half-Heusler YNiSb(110)/cubic Xe(110) junction by r2SCAN+rVV10 → work of separation W_sep 0.282 J m-2, shortest interatomic distance across the interface 3.35 Å, interface dipole barrier 1.00 eV
Im-3m Nb(100) on F-43m BeSe(100) by r2SCAN+rVV10 (remark: this method failed a lab check: work of separation) → work of separation W_sep 2.35 J m-2
R-3m AgInO2(01-12) on P41212 TeO2(101) by r2SCAN+rVV10 → work of separation W_sep 0.592 J m-2, shortest interatomic distance across the interface 2.09 Å, interface dipole barrier 0.518 eV
hexagonal Hf5Ge3(10-10)/orthorhombic Ca2SnO4(010) junction by r2SCAN+rVV10 (remark: this method failed a lab check: work of separation) → work of separation W_sep 4.01 J m-2
tetragonal CsAuCl3(112)/cubic ZnTe(110) junction by r2SCAN+rVV10 → work of separation W_sep 0.423 J m-2, shortest interatomic distance across the interface 2.25 Å, interface dipole barrier 0.123 eV
rhombohedral TlBiS2(0001)/orthorhombic BaCu2S2(101) junction by r2SCAN+rVV10 → work of separation W_sep 0.663 J m-2, shortest interatomic distance across the interface 2.90 Å, interface dipole barrier -1.18 eV
Pm-3m CsHgF3(110) on P42/mnm SnO2(100) by r2SCAN+rVV10 → work of separation W_sep 1.14 J m-2, shortest interatomic distance across the interface 1.97 Å, interface dipole barrier -1.01 eV
tetragonal BaHI(001)/TiO2(100) [P42/mnm] junction by r2SCAN+rVV10 → work of separation W_sep 0.415 J m-2, shortest interatomic distance across the interface 3.03 Å, interface dipole barrier -0.131 eV
α-Ti3SiC2(0001)/orthorhombic BaCO3(100) junction by r2SCAN+rVV10 (remark: this method failed a lab check: work of separation) → work of separation W_sep 1.57 J m-2
hexagonal MoC(10-10)/tetragonal SnO(001) junction, coincidence cell 2 by r2SCAN+rVV10 (remark: this method failed a lab check: work of separation) → work of separation W_sep 1.05 J m-2
tetragonal La2O2Te(103)/orthorhombic CaBr2(100) junction by r2SCAN+rVV10 → work of separation W_sep 0.343 J m-2, shortest interatomic distance across the interface 3.11 Å, interface dipole barrier -1.41 eV
hexagonal close-packed Lu(0001)/hexagonal Sr(0001) junction by r2SCAN+rVV10 → work of separation W_sep 1.41 J m-2, shortest interatomic distance across the interface 3.43 Å, Φ(Lu) − Φ(Sr) 0.647 eV